Simulation summary

Crystal; Symmetry; System; Method; Remark; ΔE_sub [eV]
In4AlN5; R3m; Se substituting for N (site 5 of 5), 1 in 15; WC; doubtful: it includes the strain energy of another functional's geometry; 0.96
NbMo2ReS8; Pmm2; F substituting for S (next to 1 Mo and 2 Nb), 1 in 16; HSE06+D3(BJ); -; -1.73
KHgTlTe; F-43m; As substituting for Te, 1 in 8; DFT-HSE06; doubtful: it includes the strain energy of another functional's geometry; 2.21
monoclinic Co9Mg2Ca; C2/m; Zn dopant on a Mg site, 1 of 6 replaced; MACE-MPA-0 (machine-learned potential); -; 0.36
Ta2WMoSe8; P-6m2; P substituting for Se (site 2 of 4), 1 in 32; rMS-RPBEl; doubtful: it includes the strain energy of another functional's geometry; 1.25
trigonal Mn2SrSb2; P-3m1; Si dopant on a Sb site, 1 of 12 replaced; DFT-r2SCAN; -; 1.34
Zr3S2Se4; -; Bi dopant on a Se site (site 1 of 2) in a sheet, 1 of 12 replaced; DFT (LDA); doubtful: it includes the strain energy of another functional's geometry; 2.53
monoclinic V2HfSrO8; C2/m; N dopant on an O site (site 2 of 3), 1 of 32 replaced; DFT-PBEsol; -; 5.32
In3GaSb4; Cm; S substituting for Sb (site 6 of 8), 1 in 24; PET-MAD-S 1.6 (machine-learned potential); -; -0.39
TaW7; P-4m2; Nb substituting for Ta, 1 in 4; DFT-PBEsol; -; 0.11
orthorhombic AlGa7As8; Fmm2; Zn dopant on a Ga site (site 2 of 3), 1 of 14 replaced; DFT-PBEsol; doubtful; 0.60
monoclinic Cu4Zr3Si4; C2/m; Ta dopant on a Zr site (12-fold site), 1 of 9 replaced; WC; doubtful: it includes the strain energy of another functional's geometry; 1.48